Computed values

With PET-MAD-S 1.6 (machine-learned potential), we obtain for PbMg2P2 [P-4m2] an elastic constant C11 of 93.03 GPa, an elastic constant C12 of 38.35 GPa, an elastic constant C13 of 32.74 GPa, an elastic constant C33 of 112.8 GPa and an elastic constant C44 of -1.43 GPa.